DFT results

compound, case, theory, remark, energy change on moving the solute from a substitutional site in bulk CoSi2 to the segregation site [eV]
Al substituting for Si at the Σ11 (113)[1-10] symmetric tilt grain boundary in fluorite CoSi2, "substituting for Si 1.5 Å from the boundary plane, one solute atom per 0.94 nm²", r2SCAN, not checked against measurements, -0.64
W_Si at the CoSi2(111)/β-Si3N4(0001) coincidence interface (Si-terminated CoSi2), "substituting for Si 0.7 Å from the interface plane, one solute atom per 0.49 nm², matched at 4:1 surface cells, rotated by 0°, Si3N4 strained by -1.2% and -1.2%", r2SCAN, "not checked against measurements; an idealized interface, with no sites tried inside the Si3N4", 0.38